According to MACE-MPA-0 (machine-learned potential), ordered Ta0.5Nb0.5N in P4/mmm (remark: without LO-TO splitting) has a highest zone-center phonon frequency of 417 cm⁻¹.
According to DFT (PBEsol), Ga2AlAs3 in I-4m2 (+2.25% axial strain along [100] at fixed cross-section) has a mean distance to the nearest neighbour of 2.473 Å, a shortest distance from Al to its first shell of neighbours of 2.469 Å and a longest distance from Al to its first shell of neighbours of 2.486 Å.